Calculated properties

- YRhCuSi2 (I-4m2, tetragonal): r²SCAN absorption of a small sphere in water (400 to 700 nm) 23 μm²/μm³, absorption of a small sphere in water (700 to 1350 nm) 6.2 μm²/μm³
- Zr3FeRu2 (P4/mmm, tetragonal): r²SCAN net moment 0.0 μB per atom
- CsThSe2Cl (P21/m, monoclinic): r2SCAN+rVV10 electron density of states mass 1.9 m_e, effective density of conduction states at 300 K 6.4e+19 per cm³, distance to the next conduction band 0.27 eV, hole mass 2.0 m_e, hole density of states mass 3.5 m_e, effective density of valence states at 300 K 1.7e+20 per cm³
- NiAuSi2 (P-3m1, trigonal): r²SCAN absorption of a small sphere in water (400 to 700 nm) 18 μm²/μm³, absorption of a small sphere in water (700 to 1350 nm) 3.6 μm²/μm³
- ZrV4Ru5 (P4/mmm, tetragonal): r²SCAN shear modulus 89.7 GPa, Young's modulus 238 GPa, Poisson ratio 0.33, density 9.34 g/cm³, hydrostatic bulk modulus 231 GPa, universal anisotropy index 0.11
- La6P2SeS3 (C2/m, monoclinic): r2SCAN+rVV10 interband ε2 (0.5 eV) 16, interband ε2 (0.75 eV) 3.5, interband ε2 (1 eV) 1.5, interband ε2 (1.25 eV) 0.94, interband ε2 (1.5 eV) 0.72, interband ε2 (2 eV) 1.1
- Ba2Sn6Bi (P-3m1, trigonal): r²SCAN bulk modulus 42 GPa
- Sr2As2O7 (C2/m, monoclinic): r²SCAN hole mass (along b) 2.5 m_e, hole mass (normal to the ab plane) 3.5 m_e, hole mass (along a) 10 m_e
- RaCu2O4 (I41/a, tetragonal): r²SCAN electrons per atom (filled shells, Cu 3d) 9.0, band centre from the valence band top (filled shells, Cu 3d) -3.01 eV, electrons per atom (filled shells, O 2p) 5.1, band centre from the valence band top (filled shells, O 2p) -2.46 eV
- As16Te3 (R-3m): r2SCAN+rVV10 nearest neighbours (As–As) 2.54 Å, nearest neighbours (As–Te) 2.77 Å
- CoAu5Zn6 (C2/m, monoclinic): r²SCAN net moment 0.0 μB per atom
- Pd2CuAu3In3 (P-62m, hexagonal): r²SCAN electrons per atom (filled shells, In 5s) 1.1, band centre from the Fermi level (filled shells, In 5s) -6.49 eV, electrons per atom (filled shells, In 5p) 2.3, band centre from the Fermi level (filled shells, In 5p) -4.01 eV
- KBaOsO4 (I4mm, tetragonal): r²SCAN electrons per atom (filled shells, K 3p) 5.9, band centre from the valence band top (filled shells, K 3p) -12.92 eV, electrons per atom (filled shells, Ba 5p) 5.9, band centre from the valence band top (filled shells, Ba 5p) -11.83 eV, electrons per atom (filled shells, Os 5d) 5.3, band centre from the valence band top (filled shells, Os 5d) -4.47 eV
- Ta2V4Si3C3 (C2/c): r²SCAN interband ε2 (3 eV) 14, interband ε2 (5 eV) 13
- ZrRhCuSn (F-43m, cubic): r²SCAN colour CIELAB (L*) 75, colour CIELAB (a*) -2, colour CIELAB (b*) 0.00, colour CIELAB (C*) 2
- Nb2NiOsSn2 (I-42d, tetragonal): r2SCAN shifted to the HSE06 gap refractive index at long wavelengths 4.74, electronic permittivity 22.5, refractive index at 589 nm 5.22, birefringence at long wavelengths 0.009, birefringence at 589 nm 0.699, onset of direct absorption at 1 per μm 1.23 eV